First-principles data

compound; space group; system; functional; remark; result
Nb2WMo3; Cmmm; (010) surface, 20.2 Å film; HISS; -; calculated band gap 0.00 eV
hexagonal ZrMn6AlSn5; P-6m2, no. 187; -; DFT-PBEsol; doubtful: the average over energy may be far from the value at the Fermi level itself, and can even change the other way; "density of states within about 0.4 eV of the Fermi level 0.625 states/eV per atom; spin polarisation near the Fermi level 8.85 %"